crystal	symmetry	theory	bulk modulus [GPa]
vanadyl arsenate	P4/n	r2SCAN+rVV10	50
Ca3Pb3Bi6Te16	C2/m	r2SCAN+rVV10	34
Tl2HfO3	P2_1/m	r²SCAN	31
RbSc4B6O2	R-3m	r2SCAN+rVV10	161
HgNiPt3O8	R-3m	r2SCAN+U	110
Ag2InAlTe4	I-4	r2SCAN+rVV10	47
AlHf3N5	P-31m	r²SCAN	134
Ni2PtSi6	C2/c	r²SCAN	162
CdSiN2	Pna21	r2SCAN+rVV10	194
molybdenum trioxide-II	P2_1/m	GGA-PBEsol	28
Pt5SnSb	P4/mmm	r²SCAN	195
Na4Mg2Sn6B9N9Se10S6	P-6m2	r2SCAN+rVV10	51
LaNi	Cmcm	r²SCAN	54
Mg3ZnO4	Pmmm	r²SCAN	173
chalcopyrite-type LiPN2	-	r2SCAN+rVV10	148
K4BaSrO4	P-3m1	r²SCAN	30
Ca6Sn2O	Fm-3m	r²SCAN	44
V2Si4O13	C2	r2SCAN+U	32
NiTlBi2	Pnma	r²SCAN	25
Th2CuAl	Amm2	r²SCAN	70
Cd6Si2As5Cl5	C2	r²SCAN	32
Y2RuIr	P4/mmm	r²SCAN	130
Sr2Al2Ge2Te	R-3m	r²SCAN	51
Mg3W2O10	C2/c	r2SCAN+U	127
Sc2NiGe6	Cmce	r²SCAN	103
SrCa2AlO4F	I4/mcm	r²SCAN	114
Ni12Rh2O15	C2/m	r2SCAN+U	201
Ti2Ta2AlC3	R-3m	r²SCAN	226
TiMoC2	R-3m	GGA-PBEsol	321
Pd16BeBi7	P-1	r²SCAN	113
NbMoTe3I	C2/m	r2SCAN+rVV10	36
Th4MnFe3Si4	P-42m	r²SCAN	80